formula	space group	functional	formation energy [eV per atom]
Bi5SbTe5Se	P3m1	PBE+D3(BJ)	-0.2